First-principles data

crystal; space group; method; calculated smallest direct gap [eV]
GeC2N2Se2; P-1, no. 2; GW (G0W0@r²SCAN); 3.356